Simulation summary

Calculations on atomic H adsorbed on Mo(110) precovered with 11.6 C per nm² (1.12 nm² cell) with rev-vdW-DF2 (remark: the surface itself rearranges; the layer has a lower arrangement that the search missed; the search may have missed a lower arrangement of the layer; may include a further rebuilding of the surface) yield a shortest bond from adsorbate H to surface Mo of 1.87 Å.